First-principles data

optB88-vdW//rev-vdW-DF2 gives the dissociation step *CH2OH → *CH2 + *OH on the (111) facet of Cu (remark: the same calculation in rev-vdW-DF2 missed its lab check) an E_TS − E_IS, with the adsorbed reactant as initial state of 0.96 eV.